Relaxed structures from a DFT study of these cases, among others:
- MoF6 adsorbed on a full inhibitor layer of butanal (bound by butanal → C4H7O* + ½ H2; 5.9 per nm²) on bare Mo(110)
- the reaction [C4H7O]* + MoF6 → F* + [C4H7O]MoF5* at a full inhibitor layer of butanal (bound by butanal → C4H7O* + ½ H2; 5.9 per nm²) on bare Mo(110)
- the reaction MoF6 → MoF5* + F* at a full inhibitor layer of butanal (bound by butanal → C4H7O* + ½ H2; 5.9 per nm²) on bare Mo(110)
- the reaction MoF6 → MoF4* + F* + F* at a full inhibitor layer of butanal (bound by butanal → C4H7O* + ½ H2; 5.9 per nm²) on bare Mo(110)
- MoF6 adsorbed on a full inhibitor layer of butanal (bound by butanal → C4H7O* + ½ H2; 5.9 per nm²), less one molecule per cell, on bare Mo(110)
- the reaction MoF6 → MoF4* + F* + F* at a full inhibitor layer of butanal (bound by butanal → C4H7O* + ½ H2; 5.9 per nm²), less one molecule per cell, on bare Mo(110)
- the reaction MoF6 → MoF6* (between the inhibitors) at a full inhibitor layer of butanal (bound by butanal → C4H7O* + ½ H2; 5.9 per nm²), less one molecule per cell, on bare Mo(110)
- the reaction MoF6 → MoF5* + F* at a full inhibitor layer of butanal (bound by butanal → C4H7O* + ½ H2; 5.9 per nm²), less one molecule per cell, on bare Mo(110)

They can include metastable forms and reference structures, such as a clean host or a free molecule. Learned potentials proposed many of the starting structures, and made any amorphous part.

A slab (C36H63Mo88O9), relaxed in r2SCAN+rVV10 with the first 44 atoms held:
196
Lattice="12.9631 0 0 -6.1003 11.8623 0 0 0 27.5" pbc="T T F"
Mo 6.482 0 6
Mo 9.15 0.539 6
Mo 11.819 1.078 6
Mo 1.525 1.618 6
Mo 4.194 2.157 6
Mo 6.863 2.696 6
Mo 9.532 3.235 6
Mo -0.762 3.774 6
Mo 1.906 4.314 6
Mo 4.575 4.853 6
Mo 7.244 5.392 6
Mo -3.05 5.931 6
Mo -0.381 6.47 6
Mo 2.288 7.01 6
Mo 4.957 7.549 6
Mo 7.625 8.088 6
Mo -2.669 8.627 6
Mo 0 9.166 6
Mo 2.669 9.706 6
Mo 5.338 10.245 6
Mo -4.957 10.784 6
Mo -2.288 11.323 6
Mo 0 0 8.223
Mo 2.669 0.539 8.223
Mo 5.338 1.078 8.223
Mo 8.007 1.618 8.223
Mo 10.676 2.157 8.223
Mo 0.381 2.696 8.223
Mo 3.05 3.235 8.223
Mo 5.719 3.774 8.223
Mo 8.388 4.314 8.223
Mo -1.906 4.853 8.223
Mo 0.763 5.392 8.223
Mo 3.431 5.931 8.223
Mo 6.1 6.47 8.223
Mo 8.769 7.01 8.223
Mo -1.525 7.549 8.223
Mo 1.144 8.088 8.223
Mo 3.813 8.627 8.223
Mo 6.482 9.166 8.223
Mo -3.813 9.706 8.223
Mo -1.144 10.245 8.223
Mo 1.525 10.784 8.223
Mo 4.194 11.323 8.223
Mo 4.19 2.154 10.409
Mo 9.552 3.233 10.395
Mo 4.597 4.844 10.433
Mo 2.301 7.005 10.436
Mo -0.008 9.167 10.418
Mo 5.319 10.242 10.426
Mo -4.962 10.776 10.422
Mo -2.303 11.322 10.448
Mo 9.123 0.53 10.497
Mo 11.831 1.078 10.481
Mo 1.521 1.605 10.487
Mo 6.869 2.689 10.502
Mo -0.761 3.767 10.477
Mo 1.887 4.282 10.472
Mo 7.231 5.389 10.462
Mo 9.902 5.929 10.464
Mo -0.397 6.457 10.482
Mo 4.959 7.542 10.462
Mo 7.621 8.089 10.464
Mo -2.669 8.624 10.467
Mo 2.685 9.698 10.493
Mo 0.376 11.847 10.468
Mo 2.671 0.493 12.527
Mo 10.68 2.209 12.505
Mo 5.286 1.082 12.634
Mo 7.976 1.715 12.639
Mo 3.117 3.329 12.612
Mo 5.575 3.784 12.622
Mo 8.465 4.292 12.649
Mo 0.756 5.334 12.554
Mo 3.327 5.949 12.568
Mo 8.738 6.993 12.567
Mo 1.058 8.03 12.596
Mo 6.46 9.108 12.59
Mo -1.152 10.176 12.619
Mo 12.904 0.049 12.661
Mo -2.02 4.81 12.726
Mo 6.139 6.478 12.684
Mo -1.408 7.569 12.656
Mo 3.756 8.681 12.681
Mo -3.835 9.692 12.653
Mo 1.487 10.704 12.679
Mo 4.236 11.325 12.711
Mo 0.514 2.529 12.909
O 7.191 0.393 14.113
O -0.256 4.304 14.132
O 2.606 7.385 14.056
O 10.332 0.95 14.217
O -3.976 8.376 14.242
O 3.105 10.264 14.231
O 6.1 4.959 14.3
O -2.057 6.434 14.293
O 2.127 2.775 14.368
C 11.477 0.227 14.529
C -1.148 11.564 14.538
C 7.458 4.784 14.586
H 6.978 7.023 14.635
C 6.603 8.06 14.582
C 7.768 8.936 14.55
H -0.686 10.517 14.596
C 5.957 0.712 14.674
C -0.241 0.994 14.716
C 7.941 3.42 14.726
H -0.522 2.042 14.91
H 7.116 2.728 14.896
H -3.173 11.104 15.067
H 4.264 4.026 15.269
H 7.846 5.52 15.295
H 7.844 9.671 15.349
H 5.184 11.329 15.286
H 3.435 0.9 15.39
H 9.873 3.97 15.431
C -0.2 4.717 15.441
C 2.402 7.236 15.412
H 4.638 8.005 15.442
H 0.819 8.561 15.416
C -2.344 11.717 15.444
H 5.995 1.394 15.522
H 9.55 2.279 15.574
C 2.39 3.161 15.637
H 0.338 5.653 15.577
C -2.469 6.604 15.565
C 3.088 10.368 15.603
C 9.089 3.257 15.701
C 5.648 8.294 15.733
H -5.303 11.262 15.682
C 0.586 0.449 15.872
H 8.492 0.471 15.866
H 1.551 0.939 15.907
H 9.863 5.8 15.933
H 3.082 6.532 15.882
C 3.516 3.773 16.019
C 1.438 7.906 16.033
H -1.602 8.461 15.958
H 5.613 9.367 15.952
H 3.42 9.465 16.095
H -1.333 3.184 16.325
C 2.727 11.422 16.337
H 1.614 2.909 16.352
C -2.214 7.652 16.352
C -0.781 4.105 16.472
H 6.026 6.44 16.785
C -2.069 11.357 16.901
C 6.055 7.516 16.983
H -1.707 10.332 16.986
C -0.093 0.572 17.235
C 8.7 3.438 17.166
H 5.943 3.597 17.152
H 11.907 0.055 17.255
H 4.791 0.152 17.326
H 7.072 7.776 17.288
C 3.862 4.069 17.44
H 8.259 4.42 17.361
H -0.272 1.615 17.489
H 7.968 2.687 17.467
C 1.162 7.91 17.493
H -3.636 8.702 17.515
H -2.975 11.448 17.506
H 4.02 5.145 17.574
H 0.111 7.642 17.638
C -2.95 7.85 17.642
H 5.008 2.272 17.85
H 9.572 3.324 17.817
C -0.796 4.721 17.834
H -0.194 5.63 17.809
H 9.371 6.978 17.813
H 5.387 7.723 17.824
H 1.234 8.947 17.843
C 2.792 11.403 17.831
C 5.146 3.356 17.857
H 0.532 0.142 18.022
H 1.986 5.978 18.025
H 3.033 3.791 18.101
H -1.82 5.055 18.053
H 9.607 0.303 18.168
H 7.145 0.791 18.157
H 3.184 10.439 18.178
H 0.704 10.931 18.225
C 2.053 7.02 18.341
H 3.101 7.32 18.266
C 1.442 11.691 18.489
H 0.69 3.459 18.807
H -1.461 8.977 18.771
H 5.475 3.656 18.855
C -2.113 8.109 18.895
C -0.327 3.822 18.975
H -0.976 2.952 19.093
H -1.484 7.251 19.139
H 1.762 7.071 19.392
H 1.528 11.722 19.577
H -2.762 8.305 19.752
H -0.336 4.37 19.92

A slab (C36F6H63Mo89O9), relaxed in r2SCAN+rVV10 with the first 44 atoms held:
203
Lattice="12.9631 0 0 -6.1003 11.8623 0 0 0 30" pbc="T T F"
Mo 6.482 0 6
Mo 9.15 0.539 6
Mo 11.819 1.078 6
Mo 1.525 1.618 6
Mo 4.194 2.157 6
Mo 6.863 2.696 6
Mo 9.532 3.235 6
Mo -0.762 3.774 6
Mo 1.906 4.314 6
Mo 4.575 4.853 6
Mo 7.244 5.392 6
Mo -3.05 5.931 6
Mo -0.381 6.47 6
Mo 2.288 7.01 6
Mo 4.957 7.549 6
Mo 7.625 8.088 6
Mo -2.669 8.627 6
Mo 0 9.166 6
Mo 2.669 9.706 6
Mo 5.338 10.245 6
Mo -4.957 10.784 6
Mo -2.288 11.323 6
Mo 0 0 8.223
Mo 2.669 0.539 8.223
Mo 5.338 1.078 8.223
Mo 8.007 1.618 8.223
Mo 10.676 2.157 8.223
Mo 0.381 2.696 8.223
Mo 3.05 3.235 8.223
Mo 5.719 3.774 8.223
Mo 8.388 4.314 8.223
Mo -1.906 4.853 8.223
Mo 0.763 5.392 8.223
Mo 3.431 5.931 8.223
Mo 6.1 6.47 8.223
Mo 8.769 7.01 8.223
Mo -1.525 7.549 8.223
Mo 1.144 8.088 8.223
Mo 3.813 8.627 8.223
Mo 6.482 9.166 8.223
Mo -3.813 9.706 8.223
Mo -1.144 10.245 8.223
Mo 1.525 10.784 8.223
Mo 4.194 11.323 8.223
Mo 9.56 3.223 10.371
Mo 9.905 5.916 10.443
Mo -0.013 9.165 10.396
Mo 5.325 10.247 10.41
Mo -4.952 10.773 10.437
Mo -2.298 11.321 10.439
Mo 0.371 11.85 10.431
Mo 9.113 0.523 10.494
Mo 11.835 1.053 10.466
Mo 1.53 1.605 10.502
Mo 4.177 2.166 10.454
Mo 6.864 2.692 10.497
Mo -0.743 3.762 10.46
Mo 1.908 4.299 10.538
Mo 4.586 4.862 10.496
Mo 7.243 5.41 10.465
Mo -0.397 6.442 10.461
Mo 2.273 6.997 10.452
Mo 4.942 7.54 10.479
Mo 7.617 8.088 10.464
Mo -2.688 8.603 10.476
Mo 2.675 9.699 10.462
Mo 10.69 2.223 12.446
Mo 1.046 8.051 12.548
Mo 2.622 0.508 12.58
Mo 5.32 1.018 12.614
Mo 7.966 1.753 12.646
Mo 5.657 3.817 12.604
Mo 8.472 4.244 12.598
Mo 0.73 5.286 12.628
Mo -1.414 7.553 12.584
Mo 3.768 8.668 12.566
Mo 6.468 9.106 12.567
Mo -3.824 9.695 12.648
Mo -1.184 10.149 12.598
Mo 12.837 0.029 12.676
Mo 3.16 3.219 12.736
Mo -1.946 4.78 12.67
Mo 3.398 5.979 12.747
Mo 6.169 6.53 12.676
Mo 8.823 6.913 12.726
Mo 1.501 10.721 12.686
Mo 4.175 11.287 12.713
Mo 0.51 2.458 12.901
O 6.987 0.467 13.997
O 2.482 7.652 14.03
O 10.213 1.031 14.119
O -2.359 6.446 14.135
O -0.352 4.289 14.208
F 2.226 4.956 14.165
O 2.185 2.197 14.318
O 6.398 4.979 14.348
O -4.076 8.404 14.261
O 2.854 10.494 14.352
C 11.341 0.308 14.477
F 4.466 3.512 14.509
H -0.561 10.451 14.465
C -1.2 11.422 14.516
C 7.785 4.777 14.584
C 7.707 9.043 14.56
C 5.788 0.668 14.683
C -0.348 1.011 14.708
C 8.148 3.367 14.734
F 4.426 6.165 14.669
C 6.519 8.216 14.677
H -0.566 2.064 14.943
H 7.265 2.76 14.933
H 6.782 7.194 14.982
H 5.211 9.805 15.133
H 0.257 8.281 15.209
H -2.944 10.391 15.199
H 8.173 5.504 15.296
H 4.496 8.255 15.332
H 7.862 9.843 15.273
H 5.032 11.467 15.273
H 3.114 0.26 15.429
H 10.163 3.6 15.397
C 2.228 7.64 15.386
H 5.84 1.357 15.519
C -0.18 4.749 15.498
C -2.515 6.484 15.497
C 5.406 8.811 15.52
C -2.338 11.252 15.494
C 2.172 2.578 15.645
H 0.4 5.667 15.562
C 2.768 10.913 15.646
C 9.248 3.115 15.749
H 9.476 2.052 15.775
H -2.057 8.492 15.791
H 6.963 11.116 15.79
C 0.329 0.31 15.89
H 1.409 0.395 15.874
H 1.255 3.079 15.924
H -2.824 5.536 15.916
C 1.054 7.988 15.895
Mo 5.15 4.82 16.001
H 3.054 7.306 15.99
H 0.726 10.669 15.99
H 3.712 11.197 16.093
H 4.052 1.905 16.309
C -2.365 7.563 16.259
C 1.675 10.981 16.403
H -1.201 3.228 16.528
C 3.119 2.382 16.564
C -0.627 4.143 16.599
F 5.967 3.281 16.694
F 3.65 5.44 16.922
C -1.875 11.067 16.937
C 5.631 8.897 17.029
H -1.304 10.144 17.048
C -0.202 0.763 17.243
H 11.669 0.81 17.245
C 8.905 3.577 17.168
H 8.547 4.607 17.212
F 6.28 5.786 17.216
H 4.86 0.029 17.262
H 6.493 9.517 17.279
H 8.06 7.694 17.357
C 0.745 8.03 17.354
H -4.123 9.273 17.439
H 0.178 1.748 17.502
H 5.779 7.913 17.472
H 4.752 9.35 17.494
H 8.119 2.958 17.598
H -0.022 7.281 17.568
H 0.258 8.988 17.567
H -2.731 11.016 17.612
C -2.777 7.585 17.697
H 7.065 0.513 17.827
H 9.536 0.864 17.813
H 9.785 3.497 17.811
C 1.643 11.51 17.804
C -4.131 8.269 17.868
H 0.096 0.069 18.034
C 2.933 2.818 17.986
C -0.426 4.729 17.97
H 0.544 5.235 18.013
H 2.027 3.423 18.052
H -1.175 5.513 18.122
H -2.861 6.562 18.074
H 2.68 8.624 18.114
H 2.408 6.885 18.17
H 3.753 3.482 18.274
C 1.925 7.854 18.296
H -2.022 8.091 18.308
C 9.079 0.064 18.398
H 3.683 11.092 18.439
H 1.17 10.768 18.461
H 2.111 0.952 18.769
H 8.554 8.35 18.921
H 3.842 1.151 19.048
C 2.888 1.679 19.007
H -1.474 3.172 19.075
C -0.546 3.745 19.131
H 0.276 3.03 19.16
H 1.598 7.938 19.334
H 8.944 0.437 19.415
H 2.689 2.076 20.005
H -0.546 4.284 20.079

A slab (C36F6H63Mo89O9), relaxed in r2SCAN+rVV10 with the first 44 atoms held:
203
Lattice="12.9631 0 0 -6.1003 11.8623 0 0 0 30" pbc="T T F"
Mo 6.482 0 6
Mo 9.15 0.539 6
Mo 11.819 1.078 6
Mo 1.525 1.618 6
Mo 4.194 2.157 6
Mo 6.863 2.696 6
Mo 9.532 3.235 6
Mo -0.762 3.774 6
Mo 1.906 4.314 6
Mo 4.575 4.853 6
Mo 7.244 5.392 6
Mo -3.05 5.931 6
Mo -0.381 6.47 6
Mo 2.288 7.01 6
Mo 4.957 7.549 6
Mo 7.625 8.088 6
Mo -2.669 8.627 6
Mo 0 9.166 6
Mo 2.669 9.706 6
Mo 5.338 10.245 6
Mo -4.957 10.784 6
Mo -2.288 11.323 6
Mo 0 0 8.223
Mo 2.669 0.539 8.223
Mo 5.338 1.078 8.223
Mo 8.007 1.618 8.223
Mo 10.676 2.157 8.223
Mo 0.381 2.696 8.223
Mo 3.05 3.235 8.223
Mo 5.719 3.774 8.223
Mo 8.388 4.314 8.223
Mo -1.906 4.853 8.223
Mo 0.763 5.392 8.223
Mo 3.431 5.931 8.223
Mo 6.1 6.47 8.223
Mo 8.769 7.01 8.223
Mo -1.525 7.549 8.223
Mo 1.144 8.088 8.223
Mo 3.813 8.627 8.223
Mo 6.482 9.166 8.223
Mo -3.813 9.706 8.223
Mo -1.144 10.245 8.223
Mo 1.525 10.784 8.223
Mo 4.194 11.323 8.223
Mo 9.562 3.225 10.37
Mo 9.911 5.921 10.438
Mo 4.96 7.536 10.424
Mo -0.01 9.163 10.418
Mo 5.316 10.238 10.416
Mo -4.962 10.77 10.436
Mo -2.299 11.32 10.441
Mo 0.367 11.852 10.44
Mo 9.113 0.532 10.473
Mo 11.838 1.065 10.462
Mo 1.524 1.605 10.506
Mo 4.183 2.159 10.454
Mo 6.864 2.693 10.497
Mo -0.745 3.772 10.455
Mo 1.898 4.29 10.529
Mo 4.576 4.856 10.497
Mo 7.25 5.412 10.472
Mo -0.367 6.478 10.483
Mo 2.282 7.006 10.453
Mo 7.617 8.088 10.469
Mo -2.695 8.603 10.482
Mo 2.649 9.676 10.458
Mo 10.686 2.222 12.444
Mo 2.624 0.518 12.57
Mo 5.333 1.01 12.623
Mo 7.989 1.729 12.642
Mo 5.652 3.803 12.607
Mo 8.47 4.259 12.59
Mo 0.773 5.356 12.589
Mo 3.43 6.006 12.619
Mo -1.464 7.59 12.563
Mo 3.698 8.645 12.559
Mo 6.449 9.097 12.558
Mo -3.824 9.689 12.636
Mo -1.214 10.177 12.614
Mo 1.451 10.691 12.604
Mo 12.841 0.026 12.688
Mo -1.955 4.791 12.656
Mo 6.132 6.539 12.654
Mo 4.204 11.302 12.661
Mo 3.157 3.182 12.75
Mo 8.856 6.892 12.768
Mo 0.466 2.481 12.9
Mo 1.046 8.045 12.887
O 7.115 0.405 14.03
O 10.155 1.016 14.089
O -0.32 4.319 14.133
F 2.292 4.904 14.061
O 3.024 10.225 14.111
O -2.379 6.501 14.163
O 6.312 5.043 14.336
O -4.125 8.456 14.261
O 2.114 2.258 14.354
C 11.264 0.286 14.51
F 4.464 3.459 14.501
C 7.716 4.867 14.542
C 7.643 9.071 14.549
H -0.517 10.453 14.528
F 4.228 6.268 14.65
C -1.108 11.439 14.577
C 5.917 0.652 14.693
C -0.413 0.98 14.714
C 8.104 3.458 14.711
C 6.482 8.214 14.683
O 1.177 7.849 14.8
H -0.612 2.049 14.899
H 7.233 2.84 14.937
H 6.782 7.203 14.975
H 5.131 9.754 15.176
H 7.774 9.897 15.234
H 8.091 5.584 15.272
H 4.887 11.477 15.321
H 3.201 0.361 15.434
C -0.356 4.816 15.419
H 4.47 8.161 15.384
H -2.854 10.48 15.355
H 5.964 1.382 15.496
H 10.029 3.955 15.462
H -0.009 5.839 15.495
C -2.535 6.674 15.517
C 5.364 8.761 15.548
C 2.791 10.242 15.469
H 9.654 2.277 15.629
H -1.796 8.607 15.621
C -2.245 11.362 15.57
C 2.087 2.686 15.658
C 9.218 3.269 15.719
H 8.695 0.447 15.829
C 0.281 0.333 15.917
H 1.364 0.399 15.866
H 1.164 3.184 15.921
Mo 5.024 4.878 15.936
H 2.776 9.254 15.899
H 6.896 11.137 15.877
H -2.988 5.822 16.01
C 1.352 7.49 16.082
H 2.026 6.651 16.235
C -2.232 7.784 16.18
C 2.58 11.309 16.241
H 3.973 2.05 16.351
H -1.176 3.146 16.388
C -0.81 4.159 16.485
C 3.039 2.536 16.586
F 5.835 3.352 16.702
H 0.141 8.997 16.787
F 6.349 5.846 16.937
F 3.72 5.626 17.023
C -1.748 11.314 17.013
C 0.755 8.152 17.083
C 5.616 8.856 17.053
C 8.77 3.488 17.163
H -4.078 9.559 17.21
H -1.075 10.468 17.16
H 4.907 0.354 17.274
C -0.22 0.852 17.26
H 11.654 0.944 17.257
H 8.34 4.48 17.321
H 8.208 7.935 17.311
H 6.433 9.542 17.289
H 8 2.767 17.442
H 0.203 1.825 17.5
H 5.85 7.885 17.484
H 4.715 9.241 17.54
C -2.617 7.992 17.612
C -4.011 8.606 17.741
H -2.579 11.215 17.713
C 2.287 11.155 17.7
H 9.613 3.36 17.846
C -0.987 4.821 17.815
H -2.027 5.163 17.871
H -0.378 5.725 17.851
H 2.266 10.092 17.948
H 1.28 11.544 17.902
C 2.825 2.988 17.999
H 1.902 3.571 18.035
H 0.047 0.164 18.067
H -2.613 7.039 18.145
H -1.885 8.63 18.112
H 3.621 3.676 18.294
H 9.468 1.065 18.352
H 1.815 5.932 18.544
H 4.273 11.422 18.532
C 9.383 0.009 18.612
C 0.854 7.883 18.551
H 2.931 7.274 18.694
H 2.055 1.097 18.779
H -4.272 8.782 18.787
H -0.12 7.522 18.91
C 2.788 1.862 19.034
H -1.37 3.047 19.014
C -0.745 3.944 19.04
C 1.943 6.919 18.991
H 3.763 1.38 19.118
H 0.291 3.618 19.127
H 0.985 8.843 19.067
H 2.966 11.809 19.656
H -0.996 4.495 19.949
H 2.533 2.263 20.017
H 1.93 6.802 20.076

A slab (C36H63Mo88O9), relaxed in r2SCAN+rVV10 with the first 44 atoms held:
196
Lattice="12.9631 0 0 -6.1003 11.8623 0 0 0 27.5" pbc="T T F"
Mo 6.482 0 6
Mo 9.15 0.539 6
Mo 11.819 1.078 6
Mo 1.525 1.618 6
Mo 4.194 2.157 6
Mo 6.863 2.696 6
Mo 9.532 3.235 6
Mo -0.762 3.774 6
Mo 1.906 4.314 6
Mo 4.575 4.853 6
Mo 7.244 5.392 6
Mo -3.05 5.931 6
Mo -0.381 6.47 6
Mo 2.288 7.01 6
Mo 4.957 7.549 6
Mo 7.625 8.088 6
Mo -2.669 8.627 6
Mo 0 9.166 6
Mo 2.669 9.706 6
Mo 5.338 10.245 6
Mo -4.957 10.784 6
Mo -2.288 11.323 6
Mo 0 0 8.223
Mo 2.669 0.539 8.223
Mo 5.338 1.078 8.223
Mo 8.007 1.618 8.223
Mo 10.676 2.157 8.223
Mo 0.381 2.696 8.223
Mo 3.05 3.235 8.223
Mo 5.719 3.774 8.223
Mo 8.388 4.314 8.223
Mo -1.906 4.853 8.223
Mo 0.763 5.392 8.223
Mo 3.431 5.931 8.223
Mo 6.1 6.47 8.223
Mo 8.769 7.01 8.223
Mo -1.525 7.549 8.223
Mo 1.144 8.088 8.223
Mo 3.813 8.627 8.223
Mo 6.482 9.166 8.223
Mo -3.813 9.706 8.223
Mo -1.144 10.245 8.223
Mo 1.525 10.784 8.223
Mo 4.194 11.323 8.223
Mo 4.174 2.159 10.414
Mo 9.547 3.213 10.397
Mo 4.596 4.863 10.44
Mo 2.304 7.016 10.436
Mo 4.972 7.55 10.416
Mo 0.013 9.171 10.439
Mo 5.32 10.24 10.417
Mo -4.956 10.768 10.432
Mo -2.299 11.318 10.432
Mo 6.459 0.001 10.467
Mo 9.111 0.53 10.489
Mo 11.827 1.06 10.468
Mo 1.522 1.602 10.487
Mo 6.862 2.704 10.497
Mo -0.769 3.765 10.455
Mo 1.877 4.287 10.492
Mo 7.259 5.411 10.501
Mo 9.915 5.917 10.46
Mo -0.364 6.48 10.489
Mo 7.62 8.083 10.472
Mo -2.688 8.612 10.486
Mo 2.662 9.689 10.475
Mo 10.686 2.165 12.519
Mo 3.396 5.991 12.522
Mo 2.61 0.527 12.585
Mo 5.297 1.034 12.595
Mo 3.138 3.306 12.63
Mo 5.602 3.801 12.593
Mo 0.841 5.42 12.557
Mo -1.455 7.62 12.568
Mo 3.729 8.618 12.573
Mo 6.469 9.095 12.556
Mo -3.783 9.736 12.628
Mo -1.186 10.22 12.633
Mo 12.877 0.01 12.664
Mo 7.944 1.656 12.681
Mo 8.497 4.262 12.652
Mo -1.987 4.772 12.668
Mo 6.094 6.504 12.677
Mo 1.509 10.712 12.654
Mo 4.242 11.317 12.713
Mo 0.334 2.583 12.82
Mo 8.853 6.961 12.756
Mo 1.089 8.01 12.895
O -0.197 4.355 14.11
O -2.372 6.514 14.145
O 3.122 10.13 14.144
O 7.481 0.312 14.224
O 10.33 0.94 14.244
O 2.096 2.224 14.163
O 6.171 5.012 14.217
O -4.148 8.533 14.284
H -0.382 10.493 14.532
C 11.453 0.208 14.58
C 6.207 0.666 14.623
C 7.521 4.824 14.557
C 6.49 8.025 14.604
C 7.549 9.016 14.559
C -0.906 11.51 14.564
C -0.227 0.902 14.71
C 7.915 3.426 14.714
H 7.021 2.813 14.827
H 6.946 7.042 14.77
H -0.411 1.98 14.86
O 1.057 7.994 14.858
C 2.616 3.209 14.96
H 4.519 2.333 15.122
H 4.452 7.727 15.179
H 1.905 3.948 15.317
H 7.872 5.528 15.319
H 7.554 9.816 15.287
H 5.139 11.311 15.335
H 1.655 0.078 15.412
C 3.907 3.184 15.381
C -0.353 4.727 15.421
H 6.212 1.356 15.468
C -2.519 6.695 15.494
H 5.091 9.319 15.533
C 2.952 10.094 15.509
H -2.673 10.724 15.478
H 3.582 0.596 15.639
H -0.064 5.755 15.605
C 5.34 8.257 15.553
H -1.579 8.547 15.633
H 9.433 2.228 15.666
C -1.952 11.525 15.667
C 0.675 0.334 15.808
C 8.925 3.179 15.816
H 9.713 3.934 15.752
H 2.043 6.499 15.865
H 2.894 9.09 15.897
H 9.027 0.282 15.96
H 9.911 5.882 15.979
C 1.417 7.389 15.988
H 7.09 11.254 16.14
H -1.218 2.976 16.221
H 5.445 4.4 16.201
C -2.1 7.758 16.172
C 2.877 11.134 16.339
C -0.876 3.988 16.4
C 4.412 4.131 16.416
H 3.836 5.06 16.385
H 1.212 2.194 16.815
C 0.828 1.2 17.05
C 5.597 7.838 16.998
H 5.897 6.787 17.058
H -0.778 10.415 17.115
C -1.329 11.356 17.052
C 8.275 3.204 17.199
C 1.053 7.856 17.192
H 0.467 8.77 17.191
H 5.48 0.296 17.267
H 7.517 2.418 17.284
H 8.408 8.284 17.306
H -3.623 9.771 17.27
H 7.781 4.16 17.398
H 6.383 8.442 17.455
H -0.13 1.326 17.556
C -2.451 7.962 17.612
H 4.691 7.966 17.597
H 1.519 0.731 17.757
H 4.918 2.571 17.84
C 4.334 3.493 17.807
C -1.13 4.578 17.751
H -0.684 5.575 17.787
C -3.718 8.806 17.769
C 2.812 10.955 17.82
H -2.089 11.36 17.837
H -2.213 4.731 17.863
H 1.764 5.236 17.861
H 9.011 3.034 17.991
H 3.305 3.243 18.073
H 3.207 6.217 18.11
H -2.617 6.994 18.093
H -1.62 8.436 18.145
H 2.735 9.892 18.065
H 10.244 0.757 18.233
H 4.952 11.052 18.175
H 1.91 11.438 18.218
C 2.21 6.004 18.499
C 1.358 7.26 18.526
C 4.042 11.563 18.5
H 4.732 4.17 18.567
H -3.954 8.985 18.822
H 0.416 3.53 18.875
C -0.654 3.735 18.932
H -1.173 2.775 18.967
H 0.41 7.05 19.042
H 1.846 8.017 19.156
H 2.322 5.584 19.499
H 3.979 11.494 19.588
H -0.852 4.252 19.873
